Computed values

Formula; Space group; System; Method; Remark; Result
6-atom Ag cluster on the bare MgO(100) surface; -; unreacted with the surface; PBEsol; the same calculation in r2SCAN+rVV10 missed its lab check; energy of the heaped or upright form less the flat-lying form 0.01 eV
substrate-free ZrO2 film with a thickness of 7 cation layers, cut parallel to the (110) plane of the polar Pca21 crystal; -; polar axis ∥ c, adsorbate-free; HSE06 on r2SCAN+rVV10 geometries; "not checked against measurements; the k-mesh can miss a band edge"; "electron affinity (EA) from the bulk conduction band minimum, higher-vacuum-level face 1.43 eV; electron affinity E_vac − E_C (bulk E_C, lower of the two faces' vacuum levels) 1.28 eV"
initially bare β-Si3N4(10-10), after adsorbing 13.6 Cl per nm²; -; 1.32 nm² cell; r2SCAN+rVV10; a rebuilt layer, which a real surface needn't reach; "avg. Bader partial charge, added Cl on 1 Si -0.78 e; mean Cl-Si bond length for added Cl bonded to 1 Si 2.029 Å"
gaseous InCl2(NH2)⁺; -; doublet, cation of: amidodichloroindium; ωB97X-D3(BJ); -; "center-to-ligand In-Cl separation 2.231 Å; In–N distance 2.255 Å; Cl–In–Cl valence angle 152 deg; bond angle ∠(Cl–In–N) 104 deg"
Ru in place of one Co atom 1.9 Å below the Co/Si-terminated CoSi2(110) surface; -; -; rev-vdW-DF2; "this method missed its lab check on pure metals; metastable, as the impurity lies lower away from the site"; "reaction energy for substituting Ru for Co, consuming solid Ru and forming ferromagnetic solid Co 0.83 eV; E_seg (vs. equivalent site 3.8 Å deep, negative when this site is preferred) -0.03 eV"
cubic diamond (C); -; W interstitial defect; r2SCAN with HSE06 band edges; "a lower state may be missing; not converged with the cell's size"; "zero-phonon line for electron capture in charge state +1 4.25 eV; structural relaxation energy after a defect of charge +1 captures an electron 0.43 eV; mean phonon energy ħω for electron capture at q = +1 99 meV; lower-bound estimate of the Huang–Rhys parameter S for electron trapping in charge state +1 4.4; classical electron capture barrier for charge state +1 8.42 eV; spectral width of the emission at T = 300 K (e⁻ capture, initial q = +1) 0.50 eV"
gaseous GaCl2(NH3); -; name: amminedichlorogallium; ωB97X-D3(BJ); -; "center-to-ligand Ga-Cl separation 2.197 Å; Ga–N distance 2.133 Å; Cl–Ga–Cl valence angle 114 deg; minimum Cl-Ga-N angle 94 deg; maximum Cl-Ga-N angle 95 deg"
clean Mo(110); -; "reaction [C4H9S]* + SiH2(NEt2)2 → NEt2* + [C4H9S]SiH2(NEt2) (SiH2(NEt2)2 = bis(diethylamino)silane) at a full inhibitor layer of butanethiol (bound by BuSH → C4H9S* + ½ H2; 5.9 per nm²), 1.54 nm² periodic slab, gas held at 10 Pa"; transition-state theory on rev-vdW-DF2//r2SCAN+rVV10; "not checked against measurements; a structure isn't fully relaxed; from a constrained structure, not a true saddle; the final products' energy is unknown; with estimated vibrations"; "log10 of the net turnover frequency in s⁻¹ at 150 °C, neglecting competing reactions -87.4; log10 of the net turnover frequency in s⁻¹ at 250 °C, neglecting competing reactions -71.4; log10 of the net turnover frequency in s⁻¹ at 350 °C, neglecting competing reactions -60.4"
4H-CSi; P63mc; Li on the C site, 4H polytype, Li displaced from the quasi-cubic C site into a vacancy-interstitial-like configuration, q = +3; HSE06; from a small supercell, whose images affect the defect strongly; "interatomic distance between Li and the 3rd through 4th nearest of the silicon atoms neighboring it or its unrelaxed position 2.35 Å; Li–Si bond-stretching force constant (3rd to 4th closest Si atoms among the neighbours of Li and of its original site) 3.7 eV/Å²; distance r(Li–Si) to the 5th nearest Si (counting atoms neighbouring Li or its site before relaxation) 2.37 Å; Li–Si bond-stretching force constant (5th closest Si atom among the neighbours of Li and of its original site) 3.7 eV/Å²; distance r(Li–Si) to the 6th nearest Si (counting atoms neighbouring Li or its site before relaxation) 2.38 Å; Li–Si bond-stretching force constant (6th closest Si atom among the neighbours of Li and of its original site) 3.3 eV/Å²"
bare Cu(111); -; ordered monolayer of the sulfonic acid C18H38O3S (R-SO3H → RSO3* + ½ H2, R = octadecyl), 4.55 molecules per nm², 1 per cell; rev-vdW-DF2; not checked against measurements; "ΔE_rxn per molecule (vs uncoated surface + gas, negative if favourable) -2.43 eV; SAM formation energy per area vs the unfunctionalized surface and gas-phase precursor (favorable when negative) -11.1 eV/nm²; Φ_bare 5.08 eV"
non-crystalline In–Ga–Zn oxide with [In]:[Ga]:[Zn] = 1:2:1; -; "Zn atom (bonded to 4 O and 1 H; to 4 O without the defect; 2.05 Å from the defect) at interstitial H (charge -1; as H on metal; nearest metals Ga at 1.6 Å, Zn at 2.1 Å, Ga at 2.7 Å, Ga at 3.1 Å and Ga at 3.2 Å)"; r2SCAN; "such values missed their lab check; a learned potential made the glass; usually not the lowest form at this charge; includes a lasting rearrangement of the glass"; "⁶⁷Zn quadrupole coupling constant (C_Q) 30.0 MHz; η_Q 0.46"
monoclinic (P21/c) Hf0.5Zr0.5O2 with Sb on 6.25% of the cation sites and compensating vacancies on 1.56% of the O sites; -; stress-free, one quasi-random Hf15Zr15Sb2O63 cell; HSE06 on r2SCAN+rVV10 geometries; not checked against measurements; energy referenced to the polar Pca21 structure -48.5 meV per formula unit
a 2-atom Ru cluster on hydroxylated α-Al2O3(0001), with 15.3 bridging OH per nm²; -; lowest form found, unreacted with the surface; HSE06+D3(BJ)//r2SCAN+rVV10; "the same calculation in r2SCAN+rVV10 missed its lab check; rests on an intact structure that is metastable against reacting with the surface"; "E_b = [n E_adatom/slab − E_cluster/slab − (n − 1) E_slab]/n 1.04 eV; detachment energy of one atom to an isolated adatom 2.07 eV"
cubic AsB; F-43m; H on the As site, neutral, H relaxed off-center, defect concentration 1 × 10²⁰ cm⁻³; HSE06 (partly with r2SCAN force constants) + T-matrix and Boltzmann transport; "the same calculation in r2SCAN missed its lab check; from a small supercell, whose images affect the defect strongly"; "lattice thermal conductivity at 300 K with defect scattering from the mass difference only 227 W/(m·K); lattice thermal conductivity κ_L at 300 K including only the force-constant perturbation of the defect 97.8 W/(m·K)"
2×1-reconstructed Si(100) slab with both atoms of every dimer singly Cl-terminated; -; "C atom (in C4H10Ga; bonded to 3 H and C; one of 2 alike) of reacted GaEt3 (split into C4H10ClGa (with Cl from the slab, with no bond to the surface) and C2H5 (on Si)), areal coverage of 0.85 per square nanometer"; r2SCAN ΔSCF on r2SCAN+rVV10 geometries; "not checked against measurements; other products may be lower"; "C 1s XPS chemical shift vs. C bonded to 3 H and one C in gaseous TEGa -0.81 eV; initial-state part of the C 1s shift (relative to C bonded to 3 H and C in gaseous GaEt3) 0.28 eV; final-state (screening) part of the C 1s shift (relative to C bonded to 3 H and C in gaseous GaEt3) -1.09 eV"
zincblende SeZn; -; Al on the Zn site, chemical potentials referenced to the elemental phases; rev-vdW-DF2 with HSE06 band edges; not checked against measurements; "energy of defect formation with the Fermi level at the gap centre -0.43 eV; lowest-formation-energy charge state at midgap 1 e"
hydrogenated amorphous SiCN with 21 atomic percent hydrogen (simulated as Si46N32C26H28); -; one HF molecule; transition-state theory on r2SCAN on r2SCAN+rVV10 geometries; "not checked against measurements; the glass is a bond-switching model; may hold only below about 10^-1 Pa; for the intact gas, which may also react with the glass; may be too low, as a cell with no path isn't counted; uncertain by an order of magnitude or more; a real film may be far more permeable; in some cells the gas reacts beyond the saddle, or one of the path's saddles is unconfirmed, so the barrier may be too low"; median log10 gas permeability over 3 cells (mol·m⁻¹·s⁻¹·Pa⁻¹, dilute limit, 25 °C) -23.8
adsorbed SiH3Br on the Si termination of C49-TiSi2(021) (indexed with a < c < b); -; -; detailed balance with unit sticking on r2SCAN+rVV10//rev-vdW-DF2; "the same calculation in rev-vdW-DF2 missed its lab check on binding energies; some starts fell apart, so it may be short-lived"; "lg(k_des/s⁻¹) at T = 200 °C 13.2; lg(k_des/s⁻¹) at T = 300 °C 13.6; lg(k_des/s⁻¹) at T = 400 °C 13.9"
bare anatase TiO2(101) slab; -; ordered monolayer of the carboxylic acid C9H18O2 (R-COOH → RCOO* + H*, R = octyl, H* on a surface anion), molecular coverage 2.58 nm⁻², 1 per periodic cell; r2SCAN+rVV10 on rev-vdW-DF2 geometries; "this kind of calculation missed its lab check; such changes were mostly too negative"; work function shift ΔΦ on coating (vacuum-level step, excluding band bending) -1.35 eV
ligand-exchange pathway from B(CH3)3 + Zn(C2H5)2 to B(CH2CH3)(CH3)2 + Zn(C2H5)(CH3) in the gas phase; -; -; PW6B95-D3(BJ)//ωB97X-D3(BJ); not checked against measurements; TS enthalpy at 298 K relative to separated reactants (singlet pathway, step 1 of 2) 13.1 kJ/mol
nitrogen dangling bond with two N–Si back bonds near the interface between SiO2 and Si3N4; -; a-Si3N4 side of interface 2, d = 2.9 Å; HISS; "one site in one model; shallow levels aren't counted"; "thermodynamically stable charge state with E_F at the valence band maximum of amorphous Si3N4 0.00 e; q(E_F = E_CBM), a-Si3N4 -1 e"
polar orthorhombic (Pca21) ZrO2 with Sb on 12.5% of the cation sites and compensating vacancies on 3.12% of the O sites; -; zero stress, single Zr28Sb4O62 SQS, homogeneous polarization switching via the tetragonal phase; r2SCAN+rVV10; not checked against measurements; "ΔE between final and initial polarization states, E_final − E_initial, with dopants kept on their original sites 25.7 meV per formula unit; spontaneous polarisation along c, taken as half the switched charge 36.2 μC cm⁻²"
m-HfO2; -; In on the Hf site, charge +1, spin 1, about C1 symmetry, nucleus: Hf with 7 O at 2.07 to 2.19 Å, 3.7 Å from the atom with the most spin; r2SCAN on HSE06 geometries; a lower, rearranged state exists; atomic spin population (Voronoi partitioning) -0.017 electrons
cleavage of the (CH3)2CN–H bond in gas-phase NiPr; -; parent molecule: isopropylnitrene; r2SCAN-D4//ωB97X-D3(BJ); not checked against measurements; bond dissociation energy D_0 1.17 eV
formation of neutral Cl and a weakly bound [SnCl3(thf)]⁻ fragment cluster by DEA to SnCl4(thf) in the gas phase; -; thf: tetrahydrofuran; ωB97M-V//ωB97X-D3(BJ); not checked against measurements; thermochemical threshold at 0 K -0.31 eV
gas-phase reaction GeMe3(OEt) → GeHMe3 + MeCHO; -; -; r2SCAN-D4//PBE0-D3(BJ); not checked against measurements; ΔH‡ (298 K), one step 238.6 kJ/mol
gaseous TiF4(CO); -; name: carbonyltetrafluorotitanium; ωB97M-V//ωB97X-D3(BJ); -; ΔE_relax (anion, neutral geometry → anion geometry) -0.94 eV
perovskite cell of 4 SrTiO3 units with co-substitution of 1 Sr by La and 1 Ti by Al; -; lowest-energy arrangement considered, -2% biaxial epitaxial strain, (001) film, SG P2; DD-PBE0 on r2SCAN+rVV10 geometries; "not checked against measurements; for one orientation of the dopants"; calculated E_g 3.63 eV
tetragonal MoSi2; I4/mmm; self-supporting film (orientation (101), thickness 0.59 nm), 6-atomic-layer slab, both surfaces Si-terminated, unrelaxed spacing of 0.99 Å to the subsurface Mo layer, T = 300 K, transport along [010]; r2SCAN; not checked against measurements; "width-normalised ballistic conductance for a chemical potential shift of -0.2 eV 5.44 G₀/nm; width-normalised ballistic conductance for a chemical potential shift of -0.1 eV 5.08 G₀/nm; width-normalised ballistic conductance for a chemical potential shift of +0.1 eV 4.71 G₀/nm; width-normalised ballistic conductance for a chemical potential shift of +0.2 eV 4.43 G₀/nm"
a-InGaZnO4 obtained at a quenching rate of 3 K ps⁻¹; -; "In atom (neighbours O at 2.05, 2.07, 2.10 and 2.20 Å; nearest metal Ga at 2.98 Å; 2.12 Å from the defect) at an O vacancy (charge +1; the missing O was bonded to 2 In, 1 Ga and 1 Zn; nearest metals Ga at 1.6 Å, Zn at 2.0 Å, In at 2.1 Å, In at 2.5 Å and Zn at 3.3 Å)"; r2SCAN; "not checked against measurements; a learned potential made the glass; this method's Ga and In couplings were 30 to 70% too small in two measured radicals; the isotropic part lacks core polarization; this form is never the stable one in HSE06"; "isotropic ¹¹⁵In HFCC 375 MHz; smallest-magnitude eigenvalue of the In-115 hyperfine matrix 340 MHz; ¹¹⁵In HFCC (intermediate-magnitude principal component) 346 MHz; largest-magnitude eigenvalue of the In-115 hyperfine matrix 440 MHz"
gas-phase dissociative ionization e⁻ + AlMe(CF3) → Al(CF3) + CH3⁺ + 2 e⁻; -; -; CCSD(T)//ωB97X-D3(BJ); not checked against measurements; thermochemical threshold at 0 K 11.58 eV
elementary step MoF5* + SiCl3* → MoF4* + SiCl3F* on Si-terminated Mo3Si(110); -; -; harmonic transition-state theory on r2SCAN+rVV10//rev-vdW-DF2; "the same calculation in rev-vdW-DF2 missed its lab check on barriers; a bond is so stretched that an adsorbate may be little more than its pieces; further bonds break past the saddle"; log10 of the reverse rate constant in s⁻¹ at 300 °C, per site at unit coverages 3.9